Calculated properties

non-crystalline In-Zn oxide of metal composition In:Zn = 5:1, In atom (bonded to 5 O; to 6 O without the defect; 2.71 Å from the defect) at an O vacancy holding one H (charge -1; as H on metal; the missing O was bonded to 3 In; nearest metals In at 1.9 Å, In at 2.0 Å, In at 2.4 Å, In at 2.7 Å and Zn at 4.0 Å) | LAK on r²SCAN geometries (remark: such values missed their lab check, which had only other elements; a learned potential made the glass; the structure isn't a minimum in HSE06; it may ionize in a larger cell; metals trap two of the electrons, and in HSE06 such forms are almost never as stable as charge +1) | quadrupole coupling constant C_Q of ¹¹⁵In: 230 MHz
InGaZnO4 quenched into the amorphous state at 3 K ps⁻¹, In atom (bonded to 6 O at 2.09 to 2.32 Å), no defects, quench #5 | r²SCAN with semicore states (remark: such values missed their lab check, which had only other elements; a learned potential made the glass) | quadrupole coupling constant C_Q of ¹¹⁵In: 158 MHz
amorphous In-Ga-Zn-O (In:Ga:Zn = 4:1:1), In atom (bonded to 5 O; 3.90 Å from the defect) at interstitial H (charge -1; as a hydroxyl; nearest metals In at 2.3 Å, Zn at 2.4 Å, In at 2.6 Å, In at 2.7 Å and In at 3.4 Å) | LAK on r²SCAN geometries (remark: such values missed their lab check, which had only other elements; a learned potential made the glass; it may ionize in a larger cell; metals trap two of the electrons, and in HSE06 such forms are almost never as stable as charge +1; includes a lasting rearrangement of the glass) | quadrupole coupling constant C_Q of ¹¹⁵In: -207 MHz
non-crystalline In-Ga oxide of metal composition In:Ga = 1:1, In atom (bonded to 5 O; 3.34 Å from the defect) at interstitial H (charge -1; as a hydroxyl; nearest metals In at 2.7 Å, In at 2.7 Å, Ga at 2.9 Å, In at 3.0 Å and In at 3.0 Å) | r²SCAN (remark: such values missed their lab check, which had only other elements; a learned potential made the glass; metals trap two of the electrons, and in HSE06 such forms are almost never as stable as charge +1) | quadrupole coupling constant C_Q of ¹¹⁵In: 137 MHz | electric field gradient asymmetry parameter: 0.56
amorphous In-Ga-Zn oxide (In:Ga:Zn = 3:1:2), In atom (bonded to 5 O; to 6 O without the defect; 2.48 Å from the defect) at an O vacancy (charge +2; the missing O was bonded to 3 In and 1 Zn; nearest metals In at 2.4 Å, In at 2.5 Å, In at 2.6 Å, Zn at 2.8 Å and In at 3.5 Å) | r²SCAN (remark: such values missed their lab check, which had only other elements; a learned potential made the glass) | quadrupole coupling constant C_Q of ¹¹⁵In: -132 MHz | electric field gradient asymmetry parameter: 0.89
amorphous In-Ga-Zn-O (In:Ga:Zn = 1:3:2), In atom (bonded to 5 O; to 6 O without the defect; 2.47 Å from the defect) at an O vacancy (charge 0; the missing O was bonded to 1 In, 1 Ga and 1 Zn; nearest metals Zn at 1.5 Å, Ga at 1.6 Å, In at 2.5 Å, Ga at 3.1 Å and Ga at 3.1 Å) | LAK on r²SCAN geometries (remark: such values missed their lab check, which had only other elements; a learned potential made the glass) | quadrupole coupling constant C_Q of ¹¹⁵In: -178 MHz
amorphous In-Ga-Zn oxide (In:Ga:Zn = 1:4:1), In atom (bonded to 5 O; to 6 O without the defect; 2.88 Å from the defect) at interstitial H (charge -1; as H on metal; nearest metals In at 1.9 Å, In at 2.0 Å, Zn at 2.8 Å, In at 2.9 Å and Ga at 3.2 Å) | r²SCAN (remark: such values missed their lab check, which had only other elements; a learned potential made the glass; usually not the lowest form at this charge) | quadrupole coupling constant C_Q of ¹¹⁵In: -191 MHz | electric field gradient asymmetry parameter: 0.38
amorphous In-Ga-Zn-O (In:Ga:Zn = 10:1:1), In atom (bonded to 7 O at 2.17 to 2.44 Å), no defects, quench #3 | r²SCAN with semicore states (remark: such values missed their lab check, which had only other elements; a learned potential made the glass) | quadrupole coupling constant C_Q of ¹¹⁵In: -135 MHz
amorphous In-Ga-Zn-O (In:Ga:Zn = 4:2:3), In atom (neighbours O at 2.10, 2.18, 2.20, 2.24 and 2.27 Å; H at 1.87 Å; nearest metal In at 2.98 Å; 1.87 Å from the defect) at an O vacancy holding two H (charge 0; as two H on metals; the missing O was bonded to 3 In; nearest metals In at 1.9 Å, In at 2.2 Å, In at 2.3 Å, Zn at 2.9 Å and Zn at 3.2 Å) | LAK on r²SCAN geometries (remark: such values missed their lab check, which had only other elements; a learned potential made the glass) | quadrupole coupling constant C_Q of ¹¹⁵In: 174 MHz | electric field gradient asymmetry parameter: 0.50
amorphous In-Ga-Zn oxide (In:Ga:Zn = 1:1:2), In atom (bonded to 6 O; 2.89 Å from the defect) at an O vacancy holding two H (charge +2; as one H on metal and a hydroxyl; the missing O was bonded to 1 In, 1 Ga and 2 Zn; nearest metals In at 2.0 Å, Zn at 2.2 Å, Zn at 2.4 Å, Ga at 2.6 Å and Zn at 3.5 Å) | LAK on r²SCAN geometries (remark: such values missed their lab check, which had only other elements; a learned potential made the glass; includes a lasting rearrangement of the glass) | quadrupole coupling constant C_Q of ¹¹⁵In: 222 MHz
amorphous In-Ga oxide (In:Ga = 1:2), In atom (bonded to 6 O; 2.55 Å from the defect) at interstitial H (charge +1; as a hydroxyl; nearest metals Ga at 2.3 Å, In at 2.5 Å, Ga at 2.7 Å, Ga at 2.8 Å and In at 3.1 Å) | r²SCAN (remark: such values missed their lab check, which had only other elements; a learned potential made the glass) | quadrupole coupling constant C_Q of ¹¹⁵In: 162 MHz | electric field gradient asymmetry parameter: 0.54
non-crystalline In-Zn oxide of metal composition In:Zn = 2:1, In atom (bonded to 5 O at 2.01 to 2.26 Å), no defects, quench #2 | LAK on r²SCAN geometries (remark: such values missed their lab check, which had only other elements; a learned potential made the glass; the sign means little, as η is near 1) | quadrupole coupling constant C_Q of ¹¹⁵In: -273 MHz
amorphous In2O3, In atom (neighbours O at 2.11, 2.12, 2.17, 2.20, 2.25 and 2.54 Å; nearest metal In at 3.21 Å; 2.58 Å from the defect) at interstitial H (charge +1; as a hydroxyl; nearest metals In at 2.6 Å, In at 2.6 Å, In at 2.6 Å, In at 3.1 Å and In at 3.5 Å) | HSE06 on r²SCAN geometries (remark: such values missed their lab check, which had only other elements; a learned potential made the glass) | quadrupole coupling constant C_Q of ¹¹⁵In: 228 MHz | electric field gradient asymmetry parameter: 0.67
amorphous In-Ga-Zn-O (In:Ga:Zn = 5:1:3), In atom (bonded to 5 O; 3.89 Å from the defect) at an O vacancy (charge +2; the missing O was bonded to 4 In; nearest metals In at 2.2 Å, In at 2.4 Å, In at 2.4 Å, In at 2.4 Å and Zn at 3.6 Å) | r²SCAN (remark: such values missed their lab check, which had only other elements; a learned potential made the glass; the sign means little, as η is near 1) | quadrupole coupling constant C_Q of ¹¹⁵In: 204 MHz | electric field gradient asymmetry parameter: 0.92
amorphous In-Ga-Zn-O (In:Ga:Zn = 2:1:3), In atom (bonded to 5 O at 2.09 to 2.18 Å) (the lower in coupling of 2 such), no defects, quench #2 | HSE06 on r²SCAN geometries (remark: such values missed their lab check, which had only other elements; a learned potential made the glass) | quadrupole coupling constant C_Q of ¹¹⁵In: 202 MHz
amorphous In-Ga-Zn oxide (In:Ga:Zn = 3:1:1), In atom (bonded to 5 O; 2.97 Å from the defect) at interstitial H (charge -1; as a hydroxyl; nearest metals In at 2.7 Å, In at 2.8 Å, In at 2.9 Å, In at 3.0 Å and Zn at 3.1 Å) | r²SCAN (remark: such values missed their lab check, which had only other elements; a learned potential made the glass; metals trap two of the electrons, and in HSE06 such forms are almost never as stable as charge +1; includes a lasting rearrangement of the glass) | quadrupole coupling constant C_Q of ¹¹⁵In: 70 MHz | electric field gradient asymmetry parameter: 0.78